Simulation summary

rhombohedral BaCeO3 (R-3c), (11-20) surface, 9.4 Å film by PBEsol -> ionization potential (IP) 5.0 eV
SnCdTlKTe<sub>4</sub> (010) surface (I222), 12.6-Å-thick slab by PBEsol -> ionization potential (IP) 5.5 eV